{"formula": "Ga6P2AsSb3", "sg": "P3m1, #156", "case": "+1.2% uniaxial strain parallel to [0001]", "xc": "PET-MAD-S 1.6 (machine-learned potential)", "elastic strain energy [meV per atom]": 1.181, "uniaxial stress (tension positive) [GPa]": 1.312}
{"formula": "SnPbGe3Si3", "sg": "Pm", "case": "-1.6% biaxial strain in the (001) plane", "xc": "SevenNet-0 (machine-learned potential)", "elastic strain energy [meV per atom]": 2.818, "⟨σ_∥⟩ (tension positive) [GPa]": -1.131}
{"formula": "FrCsAt2", "sg": "P4/mmm, #123", "case": "biaxially strained by -1.6% in the (001) plane", "xc": "r2SCAN meta-GGA", "elastic strain energy [meV per atom]": 2.100, "⟨σ_∥⟩ (tension positive) [GPa]": -0.397}
{"formula": "GaAlP2", "sg": "P-4m2", "case": "+4.5% shear strain between [100] and [001]", "xc": "GFN1-xTB (tight binding)", "elastic strain energy [meV per atom]": 6.689, "shear component of the stress tensor [GPa]": 2.207}
{"formula": "ZnGa2SeSTe2", "sg": "P1, #1", "case": "-3% biaxial (100) strain at constant perpendicular cell length", "xc": "MACE-MPA-0+D3(BJ) (machine-learned potential)", "elastic strain energy [meV per atom]": 16.11, "⟨σ_∥⟩ (tension positive) [GPa]": -3.484}
{"formula": "Zn2HgSe2Te", "sg": "Cm, #8", "case": "under +1.5% shear between [100] and [010]", "xc": "SOGGA", "elastic strain energy [meV per atom]": 0.328, "shear component of the stress tensor [GPa]": 0.290}
{"formula": "TiZr3SSe7", "sg": "P3m1, #156", "case": "biaxially strained by +1% in the (0001) plane", "xc": "rVV10", "elastic strain energy [meV per atom]": 1.808, "⟨σ_∥⟩ (tension positive) [GPa]": 1.190}
{"formula": "Pt5Au", "sg": "P4/mmm, #123", "case": "biaxially strained by -2.4% in the (001) plane", "xc": "r2SCAN meta-GGA", "remark": "doubtful", "elastic strain energy [meV per atom]": 12.54}
{"formula": "zinc blende CdS", "sg": "F-43m, #216", "case": "under +4.5% shear between [001] and [110]", "xc": "PET-OMat-S (machine-learned potential)", "elastic strain energy [meV per atom]": 4.247, "shear component of the stress tensor [GPa]": 1.152}
{"formula": "LaYMo2N6", "sg": "Pm, #6", "case": "+2.4% uniaxial strain parallel to [001]", "xc": "MACE-MPA-0+D3(BJ) (machine-learned potential)", "elastic strain energy [meV per atom]": 2.208, "uniaxial stress (tension positive) [GPa]": 1.832}
{"formula": "LaInO3", "sg": "P63/mmc, #194", "case": "-1% uniaxial strain parallel to [11-20]", "xc": "DFT-LDA", "elastic strain energy [meV per atom]": 0.709, "uniaxial stress (tension positive) [GPa]": -1.419}
{"formula": "rhombohedral Bi", "sg": "R-3m, #166", "case": "+1.5% uniaxial strain parallel to [1-100]", "xc": "PET-OMat-S (machine-learned potential)", "elastic strain energy [meV per atom]": 1.233, "uniaxial stress (tension positive) [GPa]": 0.665}
{"formula": "CuF3", "sg": "R-3c, #167", "case": "+2.4% biaxial (10-10) strain at constant perpendicular cell length", "xc": "PET-OMAD-S+D3(BJ) (machine-learned potential)", "elastic strain energy [meV per atom]": 5.586, "⟨σ_∥⟩ (tension positive) [GPa]": 3.040}
{"formula": "In2Ga2S3Se", "sg": "R3m, #160", "case": "+2% biaxial (0001) strain at constant perpendicular cell length", "xc": "optB88-vdW", "elastic strain energy [meV per atom]": 6.242, "⟨σ_∥⟩ (tension positive) [GPa]": 1.853}
{"formula": "pyrite-type SiN2", "case": "+2% uniaxial strain parallel to [111]", "xc": "DFT-LDA", "elastic strain energy [meV per atom]": 7.302, "uniaxial stress (tension positive) [GPa]": 16.53}
{"formula": "Cd3HgTl4Cl4", "sg": "I-42m, #121", "case": "+2.4% biaxial (001) strain at constant perpendicular cell length", "xc": "r2SCAN meta-GGA", "elastic strain energy [meV per atom]": 5.535, "⟨σ_∥⟩ (tension positive) [GPa]": 1.177}
{"formula": "MgSbO2F", "sg": "P21/m, #11", "case": "-2% uniaxial strain parallel to [001]", "xc": "rVV10", "elastic strain energy [meV per atom]": 1.260, "uniaxial stress (tension positive) [GPa]": -1.480}
{"formula": "YTeH", "sg": "P-6m2, #187", "case": "-2.4% uniaxial strain parallel to [0001]", "xc": "DFT (PBEsol)", "elastic strain energy [meV per atom]": 4.780, "uniaxial stress (tension positive) [GPa]": -3.359}
{"formula": "27R-SiC", "sg": "R3m", "case": "+2% uniaxial strain along [0001]", "xc": "GFN1-xTB (tight binding)", "elastic strain energy [meV per atom]": 5.853, "uniaxial stress (tension positive) [GPa]": 8.245}
{"formula": "GaAl2As3", "sg": "P3m1, #156", "case": "biaxially strained by +2.4% in the (11-20) plane", "xc": "DFT-LDA", "elastic strain energy [meV per atom]": 12.09, "⟨σ_∥⟩ (tension positive) [GPa]": 3.573}
{"formula": "SnSe2O6", "sg": "P21/c, #14", "case": "biaxially strained by -1.2% in the (100) plane", "xc": "SevenNet-l3i5 (machine-learned potential)", "elastic strain energy [meV per atom]": 0.616, "⟨σ_∥⟩ (tension positive) [GPa]": -0.512}
{"formula": "NaFeS3", "sg": "R-3, #148", "case": "biaxially strained by -1% in the (0001) plane", "xc": "PET-MAD-S 1.6 (machine-learned potential)", "remark": "doubtful: it relaxed to a cell whose proportions differ from the given one's by over 8%", "elastic strain energy [meV per atom]": 0.823, "⟨σ_∥⟩ (tension positive) [GPa]": -0.607}
{"formula": "BeZnS2", "sg": "P-4m2, #115", "case": "-1.5% uniaxial strain parallel to [001]", "xc": "optB88-vdW", "elastic strain energy [meV per atom]": 1.068, "uniaxial stress (tension positive) [GPa]": -1.251}
{"formula": "TlSbTeO6", "sg": "P312, #149", "case": "biaxially strained by -1% in the (0001) plane", "xc": "DFT (PBEsol)", "elastic strain energy [meV per atom]": 2.389, "⟨σ_∥⟩ (tension positive) [GPa]": -2.315}
{"formula": "BaSr2ZnSi2O8", "sg": "P-3m1, #164", "case": "biaxially strained by -0.75% in the (11-20) plane", "xc": "r2SCAN meta-GGA", "elastic strain energy [meV per atom]": 1.088, "⟨σ_∥⟩ (tension positive) [GPa]": -1.792}
{"formula": "InGaAl2N4", "sg": "R3m, #160", "case": "biaxially strained by -1.2% in the (0001) plane", "xc": "r2SCAN meta-GGA", "elastic strain energy [meV per atom]": 4.690, "⟨σ_∥⟩ (tension positive) [GPa]": -5.132}
{"formula": "GaAl2P2As", "sg": "I-4m2, #119", "case": "+4.5% uniaxial strain parallel to [110]", "xc": "PET-MAD-S 1.6 (machine-learned potential)", "elastic strain energy [meV per atom]": 11.12, "uniaxial stress (tension positive) [GPa]": 3.886}
{"formula": "Al4NP3", "sg": "Amm2, #38", "case": "biaxially strained by -0.75% in the (001) plane", "xc": "r2SCAN meta-GGA", "elastic strain energy [meV per atom]": 1.043, "⟨σ_∥⟩ (tension positive) [GPa]": -1.167}
{"formula": "Heusler NbRu2Al", "case": "biaxially strained by +1.5% in the (001) plane", "xc": "HSE06 hybrid DFT", "elastic strain energy [meV per atom]": 10.35, "⟨σ_∥⟩ (tension positive) [GPa]": 7.546}
{"formula": "ZnAl2O4 spinel", "sg": "Fd-3m, #227", "case": "biaxially strained by -1% in the (001) plane", "xc": "PET-MAD-S 1.6 (machine-learned potential)", "elastic strain energy [meV per atom]": 1.694, "⟨σ_∥⟩ (tension positive) [GPa]": -2.909}
{"formula": "CaB2HfO6", "sg": "R-3c, #167", "case": "biaxially strained by -1.2% in the (0001) plane", "xc": "SevenNet-0 (machine-learned potential)", "elastic strain energy [meV per atom]": 2.390, "⟨σ_∥⟩ (tension positive) [GPa]": -2.761}
{"formula": "BN", "sg": "P-6m2, #187", "case": "+1% uniaxial strain parallel to [0001]", "xc": "rVV10", "elastic strain energy [meV per atom]": 0.093, "uniaxial stress (tension positive) [GPa]": 0.347}